Calculated properties

compound & symmetry & system & method & remark & result \\
\hline
Ru$_{2}$WNbTa$_{2}$ & Cmmm & - & HSEsol & - & frequency of the lowest Γ-point optical mode (negative values denote imaginary frequencies) 103.3 1/cm \\
AlCuMg$_{2}$Se$_{4}$ & I$\bar{4}$2m & (100) plane strained biaxially by -1.5% & PET-OMAD-S (machine-learned potential) & - & V/N 23.4 Å3/atom \\
MnCdTe$_{2}$ & Pmm2 & - & HISS & not the ground state & V/N 33.8 Å3/atom \\
Co$_{3}$Si & P6$_{3}$/mmc & uniaxial ε_[0001] = +2.4%, ε$_{⊥}$ = 0 & MS-B86bl & - & mean density of states in a window of roughly ±0.2 eV centred on E$_{F}$ 0.831 states/eV per atom; total energy per atom referenced to zero strain 8.778 meV atom⁻¹; stress along the uniaxial loading direction (positive for tension) 11.45 GPa \\
GaAl$_{3}$In$_{2}$P$_{4}$Sb$_{2}$ & Cm & - & DFT (LDA) & doubtful: it includes the strain energy of another functional's geometry & InGa$_{2}$P$_{2}$Sb–InAl$_{2}$P$_{2}$Sb mixing energy (Cm endmembers as reference) 1.528 meV atom⁻¹ \\
trigonal Mo1 S1 Se3 V1 & P3m1 & - & rev-vdW-DF2 & - & net magnetization 0.15 μB per atom \\
titanium monotelluride & I4$_{1}$md & constrained to the HfTe lattice & DFT (LDA) & without LO-TO splitting & highest phonon wavenumber at q = 0 (without LO–TO splitting) 221 1/cm \\
TiBi$_{2}$PbO$_{6}$ & R3 & constrained to the PbBi$_{2}$ZrO$_{6}$ lattice & DFT-r2SCAN & without LO-TO splitting & highest phonon wavenumber at q = 0 (without LO–TO splitting) 599 1/cm \\
strontium orthostannate & Cmce & (100) plane strained biaxially by -2% & MACE-MPA-0+D3(BJ) (machine-learned potential) & without LO-TO splitting & highest phonon wavenumber at q = 0 (without LO–TO splitting) 758 1/cm \\
SnIn$_{2}$S & I$\bar{4}$2d & - & DFT-r2SCAN & - & frequency of the lowest Γ-point optical mode (negative values denote imaginary frequencies) 42.48 1/cm \\
ordered CaMg$_{0.5}$Zn$_{1.5}$ & R$\bar{3}$m & - & BLYP & - & V/N 23.1 Å3/atom \\
Ag$_{2}$MgGeTe$_{4}$ & I$\bar{4}$2m & - & DFT (LDA) & - & formation energy from the elements -0.18 eV atom⁻¹ \\